formula	theory	remark	result
bcc Na(111) on top of antifluorite Na2Te(111)	r2SCAN+rVV10 with HSE06 band edges	this method failed a lab check: a barrier's change between two metals on one substrate	Schottky barrier to the conduction band 0.328 eV; Schottky barrier to the valence band 2.39 eV
film of IrW on a-ZrO2	r2SCAN with HSE06 band edges	a learned potential made the glass; doubtful	Schottky barrier to the valence band 3.57 eV
TiN(001) on Ta2O5(111) (B-type pentoxide structure)	r2SCAN+rVV10	-	equilibrium interface separation deq 1.88 Å
orthorhombic GeS(100) with a hexagonal BN(0001) overlayer	r2SCAN+rVV10 with HSE06 band edges	-	valence band offset Ev(BN) − Ev(GeS) -1.57 eV; conduction band offset Ec(BN) − Ec(GeS) 2.26 eV